rev-vdW-DF2//r²SCAN+rVV10 gives the etch step (*N)2HfF2 + HCl(g) → (*N)HfClF2 + *NH (HCl breaking the Hf-N back bond; once the site has reacted with 1 HF; Hf in place of the reacting Si atom; the site also has a dative bond to *NH; the site also has a dative bond to *NH2) on β-Si<sub>3</sub>N<sub>4</sub>(0001) surface with 6.0 NH<sub>2</sub> groups and 6.0 NH groups per nm² (simulation box with 1.50 nm² in-plane area) (remark: not checked against measurements; a proton is already shared or passed in the adsorbed state) an E<sub>ads</sub> = E(surface + reactant) − E(surface) − E(reactant) of -1.10 eV. HSE06-D3(BJ)//r²SCAN+rVV10 with a CCSD(T) cluster correction predicts that the reaction O-Si(SiCl3)Cl2* + N2H4 → O-Si(SiCl3)Cl(NHNH2)* + HCl (co-reactant's ligand exchange; following O-H* + Si2Cl6 → O-Si(SiCl3)Cl2* + HCl; the grafted Si is bonded to one O of the surface; SiCl3 = trichlorosilyl) on α-cristobalite SiO<sub>2</sub>(101) slab with 4.9 single Si–OH groups per square nanometer of surface (simulation box cross-sectional area: 1.63 nm2) (remark: not checked against measurements) has an E(pre-reaction complex) − E(surface) − E(gas-phase reactant) of -0.97 eV, a reaction energy after byproduct desorption, relative to the separated reactants of 0.01 eV, a net energy change for adsorption plus surface reaction, starting from separated reactants and excluding product desorption of -0.24 eV and an E<sub>des</sub> of the gas-phase product of 0.25 eV. RPBE//r²SCAN+rVV10 gives the etch step (*Ge)2(*GeH)Ge(OH) + H2O(g) → (*Ge)(*GeH)Ge(OH)2 + *GeH (H2O breaking the Ge-Ge back bond) on H-terminated Ge(100)-(2×1) (one H per dimer atom) (simulation box with 1.28 nm² in-plane area) (remark: not checked against measurements) an E<sub>ads</sub> = E(surface + reactant) − E(surface) − E(reactant) of -0.09 eV and a ΔE<sub>rxn</sub> from isolated reactants to product of 0.88 eV. rev-vdW-DF2//r²SCAN+rVV10 gives the etch step (*Si)2(*SiF)SiF + HF(g) → (*Si)2SiF2 + *SiHF (HF breaking the Si-Si dimer bond) on Si(100)-(2×1):F with one F on each dimer atom (periodic surface cell, 1.18 nm² in area) (remark: not checked against measurements) an E<sub>ads</sub> of the reactant prior to reaction (more negative = stronger binding) of -0.34 eV. HSE06-D3(BJ)//r²SCAN+rVV10 predicts that the etch step SF6(g) → 2 F (each on 1 In) + SF4 (near the surface, with no covalent bond to it) (SF6 breaking its S-F bond) on unpassivated InP(110) surface (periodic surface cell, 1.47 nm² in area) (remark: not checked against measurements) has an E<sub>ads</sub> of the reactant prior to reaction (more negative = stronger binding) of -0.29 eV.